Computed values

| formula | space group | method | Poisson's ratio (Hill) | polycrystalline longitudinal sound velocity [km s⁻¹] | transverse elastic wave velocity in the polycrystal [km s⁻¹] | Debye temperature from elastic constants [K] | experimental value |
|---|---|---|---|---|---|---|---|
| rock salt InP | Fm-3m | DFT (PBEsol) | 0.302 | 4.790 | 2.550 | 310.7 | InP (F-43m): Poisson's ratio = 0.36, longitudinal speed of sound = 5.16 km/s, transverse speed of sound = 3.1 km/s; InP (zincblende, F-43m): Debye temperature = 321 K (0 K) |
| cubic HfAuGa | F-43m | PET-MAD-S 1.6 (machine-learned potential) | 0.383 | 3.756 | 1.636 | 202.6 | - |